Calculated properties

## corundum (Al₂O₃), carbon substituting for aluminum complexed with chlorine substituting for oxygen (C_Al–Cl_O), charge +1, spin 1/2, about C1 symmetry, nucleus: Cl with 3 Al at 2.13 to 2.27 Å and 1 C at 2.39 Å, part of the defect, 2.39 Å from the atom with the most spin
DD-PBE0 on HSE06 geometries results
remark: the isotropic part lacks core polarization
isotropic ³⁵Cl hyperfine coupling a: 64.4 MHz
axial ³⁵Cl hyperfine coupling b (A∥ = a + 2b): 6.07 MHz

## rutile GeO₂ (P4₂/mnm), mercury substituting for germanium (Hg_Ge), spin magnetic moments of 0 and 1 μB in charge states +2 and +1, respectively
hybrid DFT (HSE06) results
remark: such values missed their lab check
emission width at 0 K (electron capture at charge +2): 0.62 eV

## GaAs, arsenic-on-gallium antisite complexed with copper substituting for gallium (As_Ga–Cu_Ga), charge 0, atom: As with 4 As at 2.49 to 2.50 Å, part of the defect
r²SCAN ΔSCF results
remark: such values missed their lab check; one k-point can split like atoms by about 0.3 eV; less sure, as charge may have moved towards the hole
core-level As 3d binding-energy shift (relative to the perfect crystal): 1.74 eV
final-state (screening) part of the As 3d shift (relative to the perfect crystal): -0.27 eV

## AlF₃, struck Al lattice atom, 176-atom α-AlF₃ supercell at 0 K, 6-fold F-coordinated recoil atom, v ∥ [1 -0.81 -0.19 0.09], 38° to the nearest bond, b = 1.0 Å for the F atom 3.4 Å ahead, one trajectory, T_recoil = 42.8 eV
r²SCAN molecular dynamics results
kinetic energy of the struck atom (at 36.14 fs): 2.10 eV
kinetic energy of the struck atom (at 55.73 fs): 2.12 eV
kinetic energy of the struck atom (at 82.18 fs): 0.39 eV
kinetic energy of the struck atom (at 120.06 fs): 0.29 eV
kinetic energy of the struck atom (at 182.13 fs): 0.66 eV
kinetic energy of the struck atom (at 269.69 fs): 1.06 eV

## HfO₂ (amorphous, surface OH: 6.7 nm⁻²), band of the bend of OH bonded to Hf (mixed with the bend of OH bonded to two Hf; Hf-O stretch of OH bonded to two Hf; the lower in wavenumber of 2 such; one mode per cell), cell area 1.2 nm²
rev-vdW-DF2 results
remark: such values missed their lab check in r2SCAN+rVV10; one small patch, and a learned potential made the glass
harmonic wavenumber: 521 cm-1

## non-crystalline In-Ga oxide of metal composition In:Ga = 3:1, In atom (neighbours O at 2.06, 2.08, 2.09, 2.16 and 2.19 Å; nearest metal In at 3.13 Å; 2.45 Å from the defect) at an O vacancy (charge +2; the missing O was bonded to 3 In; nearest metals In at 2.4 Å, In at 2.6 Å, In at 2.8 Å, In at 2.8 Å and Ga at 2.9 Å)
r²SCAN ΔSCF results
remark: not checked against measurements; a learned potential made the glass; without the cell's charged background, about 0.2 eV higher per unit of positive charge
core-level In 3d binding-energy shift (relative to its element's mean in the defect-free film): 0.21 eV

## clean rutile-SnO₂(110) slab, F atom (bonded to Sn of the surface) of reacted MoF6 (split into F5Mo (on O and Sn) and F (on Sn)), θ = 0.78 nm⁻²
HSE06 ΔSCF on r²SCAN+rVV10 geometries results
remark: not checked against measurements; other products may be lower
core-level F 1s binding-energy shift (relative to F bonded to Mo in gaseous MoF6): -3.48 eV

## amorphous In-Ga-Zn oxide (In:Ga:Zn = 1:2:1), O atom (bonded to 3 In and 1 Zn; 2.90 Å from the defect) at an O vacancy with one H 3.9 Å away (charge -1; as H on metal; the missing O was bonded to 2 Ga and 1 Zn; the metals nearest to the vacant site are Ga at 1.3 Å, Ga at 2.1 Å, In at 2.1 Å, Ga at 3.3 Å and Ga at 3.4 Å)
DFT (r2SCAN) results
remark: not checked against measurements; a learned potential made the glass; metals trap two of the electrons, and in HSE06 such forms are almost never as stable as charge +1; without the cell's charged background, about 0.2 eV higher per unit of positive charge; with the core hole its sign may differ
initial-state O 1s binding-energy shift (relative to its element's mean in the defect-free film): 0.15 eV
initial-state O 1s binding-energy shift (relative to the same atom without the defect): -0.13 eV

## the reaction Ru(EtCp)(dmpd)(g) + 9 CH3OH(g) → Ru(s) + 9 CO(g) + 14 CH4(g), dmpd: 2,4-dimethylpentadienyl
ωB97M-V with measured sublimation enthalpies results
remark: this method missed its lab check
reaction enthalpy at 298 K: -3.83 eV

## tetragonal SrTiO₃ (I4/mcm), technetium substituting for titanium (Tc_Ti), charge -1, spin 1, about C2h symmetry, nucleus: Tc with 6 O at 1.98 to 2.02 Å, part of the defect and with the most spin
DD-PBE0 on HSE06 geometries results
remark: some of the distortion may be the host's own
net spin on the atom (in its Voronoi cell): 1.683 electrons

## IrSi (Pnma), manganese substituting for iridium (Mn_Ir)
optB86b-vdW on r²SCAN geometries results
remark: not checked against measurements
solution energy (against bulk Mn and bulk Ir): 0.57 eV

## F-43m InP with [As_P] = 1.2×10²¹ cm⁻³ (6.25% of P sites), periodically arranged neutral impurities, cell dimensions from r2SCAN+rVV10 for the undoped crystal, no spin-orbit interaction
TASK on r²SCAN geometries results
remark: not checked against measurements
dopant scattering potential for electrons (rms matrix element times cell volume, between states 1.07 Å⁻¹ apart and 0.81 eV from the band edge): 4 eV Å³